Calculated properties

Within HSE06, O-vacancy defect in low-density a-InGaZnO$_{4}$ (4.75 g cm⁻³) (Fermi energy at E$_{C}$, chemical potential set by ½O$_{2}$) (remark: a learned potential made the glass; not checked against measurements) is found to have a standard deviation over sites of the formation energy (charge +2) of 0.66 eV and a standard deviation over sites of the formation energy (charge 0) of 0.50 eV.